DFT results

r2SCAN+U predicts that monoclinic NiZnNa2F6 (P21/c) has a magnetic moment per atom of 0.00 Bohr magnetons per atom. r2SCAN meta-GGA gives Ti3TaFe (C2/m) a magnetic moment per atom of 0.00 Bohr magnetons per atom. r2SCAN meta-GGA predicts that NbFe3B2 (Cmmm) has a magnetic moment per atom of 0.35 Bohr magnetons per atom. r2SCAN meta-GGA gives orthorhombic CoFeV2P2 (Pmc21) a magnetic moment per atom of 0.00 Bohr magnetons per atom. r2SCAN+U predicts that Ag2CuP4O12 (C2/c) has a magnetic moment per atom of 0.05 Bohr magnetons per atom. r2SCAN meta-GGA predicts that tetragonal InIrNi2B (P4/mmm) has a magnetic moment per atom of 0.00 Bohr magnetons per atom. r2SCAN meta-GGA gives Fr2Am3O6 (C2/m) a magnetic moment per atom of 1.55 Bohr magnetons per atom. r2SCAN meta-GGA gives tetragonal Ni6MnZr (P4/mmm) a magnetic moment per atom of 0.73 Bohr magnetons per atom. r2SCAN+U predicts that tetragonal Cu2AcPbF8 (I-4) has a magnetic moment per atom of 0.08 Bohr magnetons per atom. r2SCAN meta-GGA gives cubic NpPbK2O6 (Fm-3m) a magnetic moment per atom of 0.00 Bohr magnetons per atom. r2SCAN meta-GGA predicts that Pb2NiUS5 (Cmc21) has a magnetic moment per atom of 0.00 Bohr magnetons per atom. r2SCAN+U predicts that triclinic Mn3Zn2MgO8 (P1) has a magnetic moment per atom of 0.00 Bohr magnetons per atom.